## Mg6SnAl [P4/mmm]
PET-MAD-S 1.6 (machine-learned potential) results
formation enthalpy: -0.08 eV per atom

## Mg2HgTe3 [Cc]
LAK results
remark: doubtful: it includes the strain energy of another functional's geometry
formation enthalpy: -0.64 eV per atom

## Sn4GeSe6 [C2/m]
HSE results
formation enthalpy: -0.32 eV per atom

## Au2PdCuIn2 [C2]
AM05 results
remark: doubtful: it includes the strain energy of another functional's geometry
formation enthalpy: -0.18 eV per atom

## Ir2CuPtAl4 [C222]
r2SCAN-L results
formation enthalpy: -0.80 eV per atom

## LaPtGe2Si [I4mm]
r²SCAN results
formation enthalpy: -0.82 eV per atom

## NiFe2ZnN [P4/mmm]
HSE results
remark: doubtful: it includes the strain energy of another functional's geometry
formation enthalpy: -0.08 eV per atom

## TlZnInCl6 [P312]
LAK results
remark: doubtful: it includes the strain energy of another functional's geometry
formation enthalpy: -1.48 eV per atom